With DFT-PBEsol, we obtain for monoclinic (P21/c) HfO$_{2}$ with Ta on 12.5% of cation sites and N on 6.25% of anion sites (0 GPa, Hf$_{28}$Ta$_{4}$O$_{60}$N$_{4}$ quasirandom supercell, single configuration) a mean static permittivity (at fixed strain) of 19.7, a lowest principal static permittivity (at fixed strain) of 16.0, a middle principal static permittivity (at fixed strain) of 21.3 and a highest principal static permittivity (at fixed strain) of 21.9.